According to r2SCAN, a self-supporting film (orientation (001), thickness 1.82 nm) of HfSi$_2$ (hafnium disilicide) in #63 (10-layer slab) has a density of states at the Fermi level of 0.253 states/(eV atom).